Simulation summary

NiPt2Sn6 intermetallic (#100) was studied in r2SCAN, where its mass per unit volume equals 10.06 g/cm3, its decomposition energy ΔE_d (compound minus competing phases) equals 35 meV/atom, its energy of cohesion equals 4.26 eV atom⁻¹ and its N(E_F) equals 0.37 per eV per atom.